| Crystal | Space group | System | Theory | Remark | net spin within the atom's Voronoi cell [electrons] |
|---|---|---|---|---|---|
| monoclinic HfO2 | P21/c | Ba on Hf's site next to Ba on Hf's site, charge -1, spin 1/2, about C1 symmetry, nucleus: Hf with 8 O at 2.12 to 2.32 Å, 2.32 Å from the atom with the most spin | PBEsol on HSE06 geometries | this charge is never the stable one | -0.009 |